Simulation summary

Compound  Symmetry  System  Functional  Remark  Result
Zr6N5  C2/m, #12  C at the N position (C_N) (site 1 of 3), 1 in 15  HSE12s  -  average DOS within approximately ±0.4 eV of the Fermi level 0.303 states/eV per atom
BaIr2RhGa4  R-3m, #166  Ni at the Ir position (Ni_Ir), 1 in 8  vdW-DF-C09  -  average DOS within approximately ±0.4 eV of the Fermi level 0.428 states/eV per atom
ordered Zr0.5Ti0.5Se2  P2/m, #10  Bi at the Se position (Bi_Se) (next to 2 Ti and 1 Zr), 1 in 16  r2SCAN+SOC  -  average DOS within approximately ±0.4 eV of the Fermi level 0.338 states/eV per atom
ZrAuZn4  P6/mmm  -  hybrid DFT (HSE06)  -  average DOS within approximately ±0.4 eV of the Fermi level 0.333 states/eV per atom
LaZr8  I4/mmm  neutral Zr vacancy (next to 1 La and 11 Zr), 27-atom cell  DFT (r2SCAN)  -  average DOS within approximately ±0.4 eV of the Fermi level 1.256 states/eV per atom
Cu3Zn  C2/m, #12  neutral Cu monovacancy (V_Cu) (site 1 of 3), 32-atom cell  DFT-PBEsol  -  average DOS within approximately ±0.4 eV of the Fermi level 0.270 states/eV per atom
Cu3SbS4  Pmn21  In substituting for Cu (site 2 of 2), 1 in 12  DFT (LDA)  doubtful: the average over energy may be far from the value at the Fermi level itself, and can even change the other way  average DOS within approximately ±0.4 eV of the Fermi level 0.312 states/eV per atom
LaMnGe  P4/nmm, #129  Ga at the Ge position (Ga_Ge), 1 in 8  DFT-PBEsol  doubtful: it relaxed to a cell whose proportions differ from the given one's by over 8%  average DOS within approximately ±0.4 eV of the Fermi level 0.944 states/eV per atom; spin polarisation near the Fermi level -43.09 %; cell spin magnetic moment 15.15 Bohr magnetons; largest local magnetic moment (spin contribution) 2.091 Bohr magnetons
InAlTe3  R3m, #160  -  r2SCAN+SOC  -  average DOS within approximately ±0.4 eV of the Fermi level 0.279 states/eV per atom
VPt3Te8  P-3m1, #164  -  DFT (LDA)  -  average DOS within approximately ±0.4 eV of the Fermi level 0.541 states/eV per atom; spin polarisation near the Fermi level 40.81 %; largest local magnetic moment (spin contribution) 1.703 Bohr magnetons
Mo2Ru2CN  Pm, #6  neutral Ru monovacancy (V_Ru) (next to 1 C and 2 N), 36-atom cell  DFT (r2SCAN)  -  average DOS within approximately ±0.4 eV of the Fermi level 0.590 states/eV per atom
Sc4As2SbSe  P2/m, #10  -  DFT (r2SCAN)  -  average DOS within approximately ±0.4 eV of the Fermi level 0.316 states/eV per atom
Mn2Ni3Si  P6_3/mmc, #194  In at the Si position (In_Si), 1 in 6  hybrid DFT (HSE06)  -  average DOS within approximately ±0.4 eV of the Fermi level 0.331 states/eV per atom; spin polarisation near the Fermi level -1.20 %; cell spin magnetic moment 56.2 Bohr magnetons; largest local magnetic moment (spin contribution) 4.259 Bohr magnetons
Pt7Ni5  P2/m  neutral Ni-on-Pt antisite (next to 7 Ni and 5 Pt), 24-atom cell  HSE03  -  average DOS within approximately ±0.4 eV of the Fermi level 0.444 states/eV per atom; spin polarisation near the Fermi level -18.60 %; cell spin magnetic moment 15.82 Bohr magnetons; largest local magnetic moment (spin contribution) 1.331 Bohr magnetons
HfCoSi  Pnma, #62  neutral Co antisite on the Si site (Co_Si), 24-atom cell  DFT-PBEsol  -  average DOS within approximately ±0.4 eV of the Fermi level 0.749 states/eV per atom
Hf3Co4Ge4  C2/m, #12  Ti at the Hf position (Ti_Hf) (6-fold site), 1 in 9  optB88-vdW  -  average DOS within approximately ±0.4 eV of the Fermi level 0.703 states/eV per atom
HfTaSSe3  P3m1, #156  neutral Ta antisite on the Hf site (Ta_Hf), 24-atom cell  r2SCAN+D3(BJ)  -  average DOS within approximately ±0.4 eV of the Fermi level 0.419 states/eV per atom
Hf2ZrNb2S10  P3m1, #156  Bi at the Nb position (Bi_Nb) (site 1 of 2), 1 in 6  vdW-DF2  -  average DOS within approximately ±0.4 eV of the Fermi level 0.366 states/eV per atom
Ca2Pt3PdSi4  C222, #21  -  hybrid DFT (HSE06)  -  average DOS within approximately ±0.4 eV of the Fermi level 0.355 states/eV per atom
Sc3TaCo4  P4/mmm, #123  -  DFT (r2SCAN)  -  average DOS within approximately ±0.4 eV of the Fermi level 0.434 states/eV per atom; spin polarisation near the Fermi level 55.04 %; largest local magnetic moment (spin contribution) 1.270 Bohr magnetons
La2Rh2Au  P4/mbm  neutral La-on-Au antisite, 30-atom cell  hybrid DFT (HSE06)  -  average DOS within approximately ±0.4 eV of the Fermi level 0.479 states/eV per atom
Y4Pd3Cu  Pmm2, #25  neutral Y monovacancy (V_Y) (next to 2 Cu and 5 Pd), 32-atom cell  hybrid DFT (HSE06)  -  average DOS within approximately ±0.4 eV of the Fermi level 0.569 states/eV per atom
ordered Hf0.5Ti0.5ZrNiSi3  Cm, #8  -  HLE17  -  average DOS within approximately ±0.4 eV of the Fermi level 0.603 states/eV per atom
ordered Mg0.5Cd0.5Zn2Rh4Ge  I4/mmm, #139  -  BEEF-vdW  -  average DOS within approximately ±0.4 eV of the Fermi level 0.352 states/eV per atom